Q: What does PBEsol+D3 give for ZnHgBeTe3 (Imm2)?
A: The atomic volume is 27.1 A^3/atom.

Task: estimate the LDA result for Cs2O8IBr (I-4m2) (+1% biaxial strain in the (001) plane).
Answer: atomic volume 19.9 A^3/atom